Q: What does LAK on r2SCAN geometries give for an O atom (neighbours In at 2.06 Å (which has 5 O), In at 2.08 Å (5 O), In at 2.09 Å (4 O); 2.54 Å from the defect) at an O vacancy with one H 3.3 Å away (charge -1; as H on metal; the missing O was bonded to 3 In and 1 Zn; the metals nearest to the vacant site are In at 1.8 Å, In at 1.9 Å, In at 2.0 Å, In at 3.4 Å and In at 3.5 Å) in amorphous indium zinc oxide with an atomic In:Zn ratio of 2:1 (remark: such values missed their lab check; a learned potential made the glass; metals trap two of the electrons, and in HSE06 such forms are almost never as stable as charge +1)?
A: The ¹⁷O C_Q is 4.96 MHz and the quadrupolar asymmetry parameter η_Q is 0.17.